DFT results

We ran PET-OMat-S (machine-learned potential) on triclinic Ba3C4Fe (No. 2) and found that its atomic volume is 21.8 Å³ per atom.
We ran DFT (PBEsol) on In4N2PSb (P1) and found that its atomic volume is 21.9 Å³ per atom.
We ran DFT (PBEsol) on tetragonal Sb3Sc2Y (No. 139) and found that its atomic volume is 25.9 Å³ per atom.
When orthorhombic Ir2PbSn (No. 38) is calculated with BEEF-vdW, the atomic volume is 21.2 Å³ per atom.